{"formula": "pristine Si(100) in the p(2×2) asymmetric-dimer structure", "case": "one impact of a neutral 50 eV Ar atom, incident at 30° from the normal, on a line that passes 0.69 Å from Si at the top and 1.27 Å from Si 1.4 Å below the top, slab at 0 K, at the moment of the greatest force on the projectile", "xc": "r2SCAN+rVV10 on r2SCAN geometries", "remark": "not checked against measurements; one trajectory, not a mean", "potential energy relative to the slab at rest and the projectile at infinity [eV]": 16.95}